## ZnMgO$_{2}$ (space group I$\bar{4}$2d, tetragonal)
r²SCAN+rVV10 results
formation enthalpy: -2.3 eV per atom

## (110) MoNb$_{3}$ surface (space group Fm$\bar{3}$m, cubic)
RPBE results
RPBE adsorption energy of H: -0.78 eV
RPBE adsorption energy of S: -2.94 eV
RPBE adsorption energy difference E$_{ads}$(H) − E$_{ads}$(S): 2.16 eV

## D8m pentavanadium trisilicide
r2SCAN meta-GGA results
K$_{0}$: 208 GPa

## CaRhSn2 (space group Cmcm), (170) surface
r2SCAN meta-GGA results
work function: 3.4 eV

## Cd4BeTe5 (space group I-4), (132) surface
r²SCAN+rVV10 results
depth of the conduction band minimum below the vacuum level in semilocal DFT: 3.97 eV
ionization energy (IE) calculated with a semilocal XC functional: 5.53 eV

## Ni3B (space group Pnma), (121) surface, no spin
r2SCAN meta-GGA results
surface energy per unit area: 2.6 J/m^2

## AgTlS (space group Pnma, orthorhombic)
HSE06 hybrid DFT results
average volume per atom: 25 Å3/atom

## (114) Cu$_{4}$Nd$_{3}$Ge$_{4}$ surface (space group Immm, orthorhombic)
GGA-PBEsol results
work function: 3.8 eV

## Al$_{2}$SrSb$_{2}$O$_{7}$ (space group R32, rhombohedral)
r2SCAN meta-GGA results
K$_{0}$: 65 GPa

## (130) Tm$_{2}$BaO$_{4}$ surface (space group Cmcm, orthorhombic)
r2SCAN meta-GGA results
surface energy per unit area: 0.8 J/m^2

## Ga$_{2}$CoFe$_{5}$ (space group P$\bar{4}$m2, tetragonal)
r2SCAN meta-GGA results
net spin moment: 1.8 μB per atom

## (101) Ga$_{2}$Ca$_{4}$N surface (space group I4$_{1}$/amd, tetragonal)
r2SCAN meta-GGA results
surface energy per unit area: 0.8 J/m^2

## Sc$_{2}$Se$_{2}$S (space group Fddd, orthorhombic), treated as non-magnetic
r²SCAN+rVV10 results
mass density: 4.07 g/cm3
atomization energy per atom: 5.43 eV per atom

## LiZnN (lithium zinc nitride) (space group F$\bar{4}$3m, cubic)
r2SCAN meta-GGA results
mass density: 4.98 g/cm3
energy above the lowest-energy combination of other phases: -96 meV atom⁻¹
atomization energy per atom: 3.00 eV per atom
experiment: density = 4.61 g/cm³ (antifluorite type)

## (110) L21 InAg$_{2}$Sc surface
RPBE results
remark: on (110), with the saddle 0.04 eV below the gas
dissociative adsorption barrier of gas-phase H$_{2}$O (RPBE): 0.00 eV

## LiCdBO$_{3}$ (lithium cadmium borate) (space group P$\bar{1}$, triclinic), (001) surface
HSE06, as a correction to r²SCAN+rVV10 results
remark: about 0.3 eV less on a face of like energy
IP (HSE06): 6.99 eV
HSE06 electron affinity of the most stable surface: 2.62 eV